[HSE06] MgBiO3 [R-3]: cell parameter a = 5.554 angstrom, lattice parameter c = 14.96 angstrom, ρ_calc = 7.013 g/cc, mean NN distance = 2.072 angstrom, closest atom–atom distance = 2.034 angstrom
[r2SCAN] C8MoSi7 [P3m1]: cell parameter a = 3.087 angstrom, lattice parameter c = 20.64 angstrom
[r2SCAN] AuBaMg2Zn [I4mm]: cell parameter a = 4.558 angstrom, lattice parameter c = 12.29 angstrom
[r2SCAN] Ca4TiN4 [P-1], Sc substituting for Ti, 1 in 4: cell parameter a = 6.003 angstrom, b-axis length = 6.008 angstrom, lattice parameter c = 9.091 angstrom, mean dopant-site bond length (CN = 4) = 2.097 angstrom, relative variation of the volume per atom = 1.915 %